Computed values

* P6<sub>3</sub>mc GaN(0001)A on Pmn2<sub>1</sub> AgCd<sub>2</sub>GaS<sub>4</sub>(110), lattice match 2: r2SCAN+rVV10 ideal work of separation 1.67 J m-2, shortest nearest-neighbor distance across the interface 2.22 Å, interface dipole -1.02 eV
* Al(111) (Fm-3m) grown on BaSnF6(10-10) (R-3), coincidence cell 4: r2SCAN+rVV10 (remark: this method failed a lab check: work of separation) ideal work of separation 0.238 J m-2
* P63cm GdInO3(11-20) on P63/mmc Sc2O2S(0001): r2SCAN+rVV10 ideal work of separation 1.18 J m-2, shortest nearest-neighbor distance across the interface 2.05 Å, interface dipole -0.439 eV
* Fm-3m CaS(100) on Pnma CaSnO<sub>3</sub>(010): r2SCAN+rVV10 ideal work of separation 1.99 J m-2, shortest nearest-neighbor distance across the interface 2.32 Å, interface dipole -0.512 eV
* Fm-3m Yb(111) on P6<sub>3</sub>/mmc Hf<sub>2</sub>S(0001): r2SCAN+rVV10 ideal work of separation 2.97 J m-2, shortest nearest-neighbor distance across the interface 2.60 Å, contact potential V<sub>c</sub> -3.28 eV
* R-3m CdCl<sub>2</sub>(0001) on I-42d MgSiAs<sub>2</sub>(110): r2SCAN+rVV10 ideal work of separation 0.160 J m-2, shortest nearest-neighbor distance across the interface 3.44 Å, interface dipole -0.189 eV
* R-3m Sb(0001) on P-3m1 CaI<sub>2</sub>(0001): r2SCAN+rVV10 (remark: this method failed a lab check: work of separation) ideal work of separation 0.217 J m-2
* Fm-3m KCl(100) on R3m KBrO3(11-20): r2SCAN+rVV10 ideal work of separation 0.238 J m-2, shortest nearest-neighbor distance across the interface 2.63 Å, interface dipole -0.134 eV
* Fm-3m CaS(100) on F-43m CdS(100), lattice match 2: r2SCAN+rVV10 ideal work of separation 0.867 J m-2, shortest nearest-neighbor distance across the interface 2.75 Å, interface dipole -1.10 eV
* Pna2<sub>1</sub> MgSiN<sub>2</sub>(100) on P6<sub>3</sub>mc ZnO(10-10): r2SCAN+rVV10 ideal work of separation 3.36 J m-2, shortest nearest-neighbor distance across the interface 1.72 Å, interface dipole -0.0529 eV
* Fm-3m CsF(110) on I-42d CuInSe<sub>2</sub>(110): r2SCAN+rVV10 ideal work of separation 0.612 J m-2, shortest nearest-neighbor distance across the interface 2.11 Å, interface dipole -2.28 eV
* I-42d ZnGeP<sub>2</sub>(110) on P-4m2 Si<sub>3</sub>Ge(112) [diamond structure (110)]: r2SCAN+rVV10 ideal work of separation 2.63 J m-2, shortest nearest-neighbor distance across the interface 2.26 Å, interface dipole 0.00506 eV